## low-density non-crystalline InGaZnO₄ (mass density 5.53 g/cm³), Zn atom (bonded to 4 O; 3.58 Å from the defect) at an O vacancy holding one H (charge +1; as H on metal; the missing O was bonded to 2 In and 1 Ga; nearest metals Ga at 2.0 Å, In at 2.1 Å, In at 2.7 Å, Ga at 3.0 Å and Zn at 3.3 Å)
r²SCAN results
remark: such values missed their lab check; a learned potential made the glass
QCC C_Q for Zn-67: -25.8 MHz
electric field gradient asymmetry parameter: 0.39